Computed values

r2SCAN molecular dynamics predicts that the recoil ejection of F from the surface of initially bare cubic TaN(100), then modified (N replaced by 3 F: 5.2 per nm²) (outermost surface F, 2-fold coordinated to Ta, one run after a 6.396 eV kick straight out along the normal, lateral cell area 0.77 nm², 0 K) (remark: the fragment may still share charge with the slab where its flight was stopped) has a kinetic energy of the F along the normal (at 6.85 fs) of 5.49 eV, a kinetic energy of the F along the normal (at 14.51 fs) of 4.12 eV, a kinetic energy of the F along the normal (at 21.83 fs) of 3.18 eV, a kinetic energy of the F along the normal (at 31.92 fs) of 2.38 eV, a kinetic energy of the F along the normal (at 43.36 fs) of 1.95 eV and a kinetic energy of the F along the normal (at 53.7 fs) of 1.67 eV.